| formula | case | theory | remark | shortest Ni–Al bond length [Å] | longest Ni–Al bond length [Å] | shortest Ni–Ni bond [Å] | length of the longest nickel–nickel bond [Å] | Ni(surface)-C(adsorbate) bond distance [Å] |
|---|---|---|---|---|---|---|---|---|
| bare NiAl(110) surface | surface Ni atom (bonded to 6 Al and 4 Ni, and to C of the adsorbate; 0.1 Å below the adsorbate-free surface's top heavy atom; one of 2 alike) beside reacted InMe3 (split into C2H6In (on Al and Ni) and CH3 (on Al and Ni)), adsorbed at an areal density of 1.08/nm² | r2SCAN+rVV10 | other products may be lower | 2.42 | 2.54 | 2.70 | 2.95 | 2.24 |